First-principles data

HfHCpN adsorbed on Hf/N-terminated HfN(100); rev-vdW-DF2; adsorbate Hf–H bond length: 1.94 Å; adsorbate Hf–N bond length: 1.92 Å